Calculated properties

Cu2FeSc8 in C2/m, monoclinic / r²SCAN (remark: metallic, and in good metals electrons carry most of the heat) / bulk over shear modulus 1.90 / longitudinal sound speed 5.42 km/s / transverse sound speed 3.01 km/s / mean sound speed 3.35 km/s / Debye temperature 368 K / minimum lattice thermal conductivity 0.87 W/(m K)
FeInO3 in R-3 / r²SCAN+U / bulk over shear modulus 2.51 / longitudinal sound speed 6.86 km/s / transverse sound speed 3.50 km/s / mean sound speed 3.92 km/s / Debye temperature 518 K / minimum lattice thermal conductivity 1.5 W/(m K)
FeF4 in P212121 / r²SCAN+U / bulk over shear modulus 1.45 / longitudinal sound speed 4.02 km/s / transverse sound speed 2.41 km/s / mean sound speed 2.67 km/s / Debye temperature 344 K / minimum lattice thermal conductivity 0.92 W/(m K)
Ti4VCo5 in P4/mmm / r²SCAN (remark: metallic, and in good metals electrons carry most of the heat) / bulk over shear modulus 1.85 / longitudinal sound speed 6.53 km/s / transverse sound speed 3.66 km/s / mean sound speed 4.07 km/s / Debye temperature 515 K / minimum lattice thermal conductivity 1.4 W/(m K)
orthorhombic indium vanadate / r²SCAN / bulk over shear modulus 1.94 / longitudinal sound speed 5.61 km/s / transverse sound speed 3.10 km/s / mean sound speed 3.46 km/s / Debye temperature 432 K / minimum lattice thermal conductivity 1.2 W/(m K)
VTiCrTe4 in Cm, monoclinic / r²SCAN / bulk over shear modulus 1.88 / longitudinal sound speed 3.75 km/s / transverse sound speed 2.09 km/s / mean sound speed 2.33 km/s / Debye temperature 236 K / minimum lattice thermal conductivity 0.51 W/(m K)
NiTaO4 in P2/c / r²SCAN+U / bulk over shear modulus 2.31 / longitudinal sound speed 6.05 km/s / transverse sound speed 3.17 km/s / mean sound speed 3.55 km/s / Debye temperature 484 K / minimum lattice thermal conductivity 1.5 W/(m K)
Zn8Ir4La in I4/mmm, tetragonal / r²SCAN (remark: metallic, and in good metals electrons carry most of the heat) / bulk over shear modulus 2.48 / longitudinal sound speed 4.36 km/s / transverse sound speed 2.23 km/s / mean sound speed 2.50 km/s / Debye temperature 297 K / minimum lattice thermal conductivity 0.78 W/(m K)
Au5Mg4Y in P4/mmm, tetragonal / r²SCAN (remark: metallic, and in good metals electrons carry most of the heat) / bulk over shear modulus 2.65 / longitudinal sound speed 3.60 km/s / transverse sound speed 1.80 km/s / mean sound speed 2.02 km/s / Debye temperature 227 K / minimum lattice thermal conductivity 0.57 W/(m K)
Pd3RhAs8 in R-3, rhombohedral / r²SCAN (remark: metallic, and in good metals electrons carry most of the heat) / bulk over shear modulus 2.40 / longitudinal sound speed 5.05 km/s / transverse sound speed 2.61 km/s / mean sound speed 2.93 km/s / Debye temperature 332 K / minimum lattice thermal conductivity 0.83 W/(m K)
ZnCdMg6O8 in P4/mmm, tetragonal / r²SCAN / bulk over shear modulus 1.57 / longitudinal sound speed 8.07 km/s / transverse sound speed 4.74 km/s / mean sound speed 5.26 km/s / Debye temperature 726 K / minimum lattice thermal conductivity 2.1 W/(m K)
Hf6CuAl2 in P-62m / r²SCAN (remark: metallic, and in good metals electrons carry most of the heat) / bulk over shear modulus 1.71 / longitudinal sound speed 4.47 km/s / transverse sound speed 2.56 km/s / mean sound speed 2.85 km/s / Debye temperature 314 K / minimum lattice thermal conductivity 0.73 W/(m K)